Computed values

DFT-HSE06 run on ZnSeO3 in Pnma, Co_Zn defect finished: E(+/0) - E_VBM = 0.57 eV, donor ionization energy (+/0) = 4.61 eV, acceptor ionization energy (0/-) = 4.30 eV, E_CBM - E(0/-) = 0.87 eV
r2SCAN with HSE06 band edges run on InSiO3 in P-31m, V_Si defect (remark: further charges may be stable) finished: E(2-/3-) - E_VBM = 2.25 eV, E_CBM - E(2-/3-) = 2.10 eV, E(3-/4-) - E_VBM = 2.57 eV, E_CBM - E(3-/4-) = 1.79 eV
DD-RSH-CAM run on GaInZnO4 in R3m, Pb_Ga defect (remark: further charges may be stable) finished: E(+/0) - E_VBM = 3.69 eV, donor ionization energy (+/0) = 0.78 eV, acceptor ionization energy (0/-) = 3.83 eV, E_CBM - E(0/-) = 0.64 eV
r2SCAN+rVV10 with HSE06 band edges run on InScS3 in Cmc2_1, N_S defect, Wyckoff site 4a, x = 0, y = 0.39, z = 0.68 (remark: further charges may be stable) finished: acceptor ionization energy (0/-) = 0.31 eV, E_CBM - E(0/-) = 2.37 eV